amorphous SiC:H dielectric whose H atomic fraction is 42% (represented by Si₄₀C₄₄H₆₀), reaction Si-Si + NH3 → Si-NH2 + H-Si of one molecule with one Si-Si bond, at one 2.47 Å bond picked for a low transition state, with the attacked Si bonded to 3 C and 1 Si, and the leaving Si to 3 C and 1 Si at angles of 101°, 110° and 119° to the bond, with the molecule beside it, before it reacts; r2SCAN+rVV10 (remark: the glass is a bond-switching model); distance of the leaving Si from the Si under attack: 2.51 angstrom; Si–N distance (attacked atom to the molecule's N): 2.05 angstrom; distance between the N of the molecule and the transferred H: 1.02 angstrom; distance of the transferred hydrogen atom from the leaving silicon atom: 2.82 angstrom
amorphous hydrogenated silicon with 10 at.% hydrogen content (simulated as H₁₂Si₁₀₈), reaction Si-Si + H2O → Si-OH + H-Si of one molecule with one Si-Si bond, at one 2.34 Å bond picked as typical, with the attacked Si bonded to 4 Si, and the leaving Si to 4 Si at angles of 106°, 106° and 109° to the bond, with the molecule beside it, before it reacts; r2SCAN+rVV10 (remark: a learned potential made the glass); distance of the leaving Si from the Si under attack: 2.37 angstrom; Si–O distance (attacked atom to the molecule's O): 2.83 angstrom; distance between the O of the molecule and the transferred H: 0.98 angstrom; distance of the transferred hydrogen atom from the leaving silicon atom: 3.06 angstrom